Simulation summary

Calculations on Ba₂Ti₂N₃F₃ (No. 8) with PET-MAD-S 1.6 (machine-learned potential) yield an E_form of -2.4 eV per atom.

Calculations on WMoSSe₃ (No. 156) ((0001)-plane biaxial strain: +2%) with PBE+D3(BJ) yield a V/N of 20 Å^3/atom.

With DFT-PBEsol, we obtain for Al₄P₃As (No. 121) (+1% (001) biaxial strain, out-of-plane dimension fixed) (remark: without LO-TO splitting) a maximum zone-center phonon frequency (no LO-TO splitting) of 417 cm-1.

Calculations on Sn₃SiGe₄ (No. 38) (uniaxial strain ∥ [001]: +1.6%) with GFN1-xTB (tight binding) yield an E(ε) − E(0) of 0.884 meV atom⁻¹ and a σ_uniaxial (tensile > 0) of 0.655 GPa.

Calculations on Hf₂ZrTi₃H₆ (No. 6) (uniaxial strain ∥ [001]: +2.4%) with SevenNet-0 (machine-learned potential) yield an E(ε) − E(0) of 2.355 meV atom⁻¹ and a σ_uniaxial (tensile > 0) of 2.730 GPa.

With LDA (VWN), we obtain for Rb₄KNaAu₂O₂ (No. 123) ((001)-plane biaxial strain: -1.5%) a theoretical direct band gap of 0.317 eV.

With DFT-PBE, we obtain for K2NiF4-type La₂NiO₄ (external pressure of 2 GPa) a net spin moment of 0.2 μB/atom.

With DFT-PBE, we obtain for TiTa₂W₃ (No. 10) ((100)-plane biaxial strain: +1.2%) an electronic density of states near the Fermi level (within about 0.2 eV) of 1.026 states/eV per atom, an E(ε) − E(0) of 5.170 meV atom⁻¹ and an average in-plane stress (σxx + σyy)/2 (tensile > 0) of 4.098 GPa.

Calculations on Mo₅As₄ (No. 87) (applied [100]–[001] shear of +3.38%) with CHGNet 0.3.0 (machine-learned potential) yield an E(ε) − E(0) of 1.087 meV atom⁻¹ and a shear stress τ of 0.607 GPa.

With DFT-PBE, we obtain for TlGaSeTe (Amm2) a D_calc of 6.624 g/cm^3, a ⟨dNN⟩ of 2.734 Å, a cell parameter a of 6.716 Å, a lattice parameter b of 11.99 Å and a c of 11.97 Å.

With DFT-r2SCAN, we obtain for Ga₂AlP₃ (No. 156) (P3m1 ordered phase, 17% dissimilar pairs) (remark: doubtful: it includes the strain energy of another functional's geometry) a relative energy taking the P3m1 atomic ordering with 33% unlike-species pairs as zero of -0.741 meV atom⁻¹.

With DFT-PBEsol, we obtain for WMoGeSi₃ (No. 38) ((100)-plane biaxial strain: +1%) (remark: doubtful) an electronic density of states near the Fermi level (within about 0.2 eV) of 0.118 states/eV per atom.

Calculations on WMoMnB₂ (No. 65) with DFT-PBEsol yield a largest Mo–ligand distance in the first coordination shell of 2.327 Å.

With DFT-PBEsol, we obtain for InGa5N6 (Cm) a V/N of 12 Å^3/atom.

With GW (G₀W₀@PBE), we obtain for MoSeTe (P63mc) a theoretical electronic band gap of 1.0 eV.

Calculations on Tl₂CoCrF₇ (No. 74) with PBE+U yield a largest on-site spin moment of 2.920 μ_B.